crystal & symmetry & case & functional & remark & result \\
\hline
InAl$_{4}$P$_{3}$Sb$_{2}$ & #160 & - & PBEsol & - & hole mass (harmonic mean over directions) 0.225 m_e; shear modulus (Hill average) 34.22 GPa; Young's modulus (Hill average) 87.56 GPa; elastic constant C11 117.4 GPa; elastic constant C12 42.09 GPa \\
Be$_{2}$SeTe & #122 & - & vdW-DF-cx & - & hole mass (harmonic mean over directions) 0.408 m_e \\
YScGa$_{2}$O$_{6}$ & #147 & - & PBEsol & - & hole mass (harmonic mean over directions) 1.703 m_e; energy of mixing from YGaO3 and ScGaO3 in the P63cm structure -0.743 meV/atom \\
Al3PAs2 & Cmc21 & - & TASK & - & hole mass (harmonic mean over directions) 0.446 m_e \\
YInSe$_{3}$ & #160 & - & rVV10 & - & hole mass (harmonic mean over directions) 0.470 m_e; shear modulus (Hill average) 17.22 GPa; Young's modulus (Hill average) 44.61 GPa; elastic constant C11 73.00 GPa; elastic constant C12 26.70 GPa \\
Cs$_{2}$TeCl$_{4}$I$_{2}$ & #139 & - & r2SCAN & - & hole mass (harmonic mean over directions) 2.067 m_e \\
PbSnSSe & #6 & - & r²SCAN+rVV10 & - & hole mass (harmonic mean over directions) 1.324 m_e \\
Lu$_{2}$SbPO$_{8}$ & #111 & - & TASK & doubtful & hole mass (harmonic mean over directions) 3.135 m_e \\
HgMg2S2Se & Cm & - & PBEsol & - & hole mass (harmonic mean over directions) 0.262 m_e; shear modulus (Hill average) 15.39 GPa; Young's modulus (Hill average) 42.18 GPa; Poisson's ratio (Hill average) 0.370; longitudinal speed of sound in a polycrystal 4.114 km/s; transverse speed of sound in a polycrystal 1.868 km/s \\
BaSrCu2O3 & P-1 & - & PBEsol & doubtful & hole mass (harmonic mean over directions) 3.700 m_e \\
NiCl2 & P63mc & sheet, 1 layer & HISS & - & hole mass (harmonic mean over directions) 0.774 m_e; largest spin moment on one atom 1.713 μB \\
Mg4Zn4SeTe7 & Pmm2 & - & r2SCAN & - & hole mass (harmonic mean over directions) 0.368 m_e; shear modulus (Hill average) 18.32 GPa; Young's modulus (Hill average) 48.27 GPa; energy of mixing from Mg8SeTe7 and Zn8SeTe7 in the Pmm2 structure 18.79 meV/atom; Poisson's ratio (Hill average) 0.318; longitudinal speed of sound in a polycrystal 3.875 km/s \\
InS (indium monosulfide) & #166 & 2D sheet, 3 layers & OFR2 & - & hole mass (harmonic mean over directions) 7.425 m_e \\
CuSO4 & P21/m & sheet, 1 layer & HSE06+D3(BJ) & not the ground state; doubtful & hole mass (harmonic mean over directions) 2.263 m_e \\
Tl$_{2}$HfBr$_{2}$I$_{4}$ & #12 & - & PBEsol & - & hole mass (harmonic mean over directions) 0.848 m_e \\
Sr$_{2}$Pb$_{4}$Te$_{3}$Se$_{3}$ & #12 & - & HISS & - & hole mass (harmonic mean over directions) 0.235 m_e; energy of mixing from SrPb2Te3 and SrPb2Se3 in the P-3m1 structure 23.61 meV/atom \\
Ca$_{2}$Ag$_{3}$AuSi$_{2}$S$_{8}$ & #3 & - & PBEsol & - & hole mass (harmonic mean over directions) 2.074 m_e; median energy of the optical transitions 4.987 eV \\
InGa$_{3}$Se$_{4}$ & #8 & - & r²SCAN+D3(BJ) & - & hole mass (harmonic mean over directions) 0.297 m_e \\
orthorhombic AgCNS & - & - & r2SCAN & - & hole mass (harmonic mean over directions) 0.976 m_e \\
BeHg$_{3}$S$_{4}$ & #121 & - & r²SCAN+D3(BJ) & - & hole mass (harmonic mean over directions) 0.244 m_e \\
RuTlF$_{6}$ & #166 & - & LDA & - & hole mass (harmonic mean over directions) 2.535 m_e; largest spin moment on one atom 1.919 μB \\
AgCd$_{2}$TlS$_{4}$ & #121 & - & HSE06 & - & hole mass (harmonic mean over directions) 0.364 m_e \\
Cd2Zn3S4Se & I-4m2 & - & PBEsol & - & hole mass (harmonic mean over directions) 0.299 m_e; shear modulus (Hill average) 25.01 GPa; Young's modulus (Hill average) 66.90 GPa; elastic constant C11 108.6 GPa; elastic constant C12 36.64 GPa \\
Cs$_{2}$KIrH$_{6}$ & #225 & - & PBEsol & doubtful & hole mass (harmonic mean over directions) 7.512 m_e \\
Ga$_{2}$Si$_{2}$O$_{7}$ & #12 & - & r²SCAN+D4 & - & hole mass (harmonic mean over directions) 1.601 m_e \\
Be$_{6}$Hg$_{2}$Mg$_{3}$ZnTe$_{12}$ & #8 & - & HSE06 & - & hole mass (harmonic mean over directions) 0.430 m_e; energy of mixing from Be3HgZn2Te6 and Be3HgMg2Te6 in the P3m1 structure 2.015 meV/atom \\
ZnTa$_{2}$O$_{6}$ (zinc tantalate) & #12 & - & PBEsol+U & doubtful & hole mass (harmonic mean over directions) 1.978 m_e \\
Y$_{2}$Cu$_{2}$O$_{2}$SeS & #74 & - & r²SCAN+rVV10 & - & hole mass (harmonic mean over directions) 0.776 m_e \\
Pb6S2TeSe3 & C2 & - & BEEF-vdW & doubtful & hole mass (harmonic mean over directions) 0.140 m_e \\
RbCl2F & P4/mmm & - & r2SCAN & doubtful & hole mass (harmonic mean over directions) 2.372 m_e \\
GeI$_{2}$ (germanium diiodide) & #186 & 2D sheet, 2 layers & rev-vdW-DF2 & - & hole mass (harmonic mean over directions) 1.101 m_e \\
ZrTi$_{2}$Sn$_{2}$S$_{10}$ & #12 & 2D sheet, 2 layers & r²SCAN+D3(BJ) & - & hole mass (harmonic mean over directions) 0.384 m_e \\